Q: What does PBE0 give for In2Al3P5 (space group I-4m2) (at 1 GPa)?
A: The calculated E_g^dir is 2.795 eV.

Task: estimate the PET-OMat-S (machine-learned potential) result for rhombohedral Cd3HgSb4As4 (space group R3m).
Answer: ΔH_f 0.1 eV per atom

Task: estimate the r2SCAN result for monoclinic Mg2CdZnO4 (space group Cm) (+1% (001) biaxial strain, out-of-plane dimension fixed) (remark: without LO-TO splitting).
Answer: highest-frequency Γ mode without LO–TO splitting 554 cm^-1

Q: What does vdW-DF3-opt1 give for orthorhombic CrAl2Ga2 (space group Fmmm)?
A: The Hill shear modulus is 70.46 GPa, the Hill Young's modulus E_H is 169.8 GPa, the highest zone-center phonon frequency of the computed cell is 428.9 cm^-1, the VRH Poisson's ratio is 0.204, the v_L (polycrystal) is 6.413 km s⁻¹ and the transverse elastic wave velocity in the polycrystal is 3.908 km s⁻¹.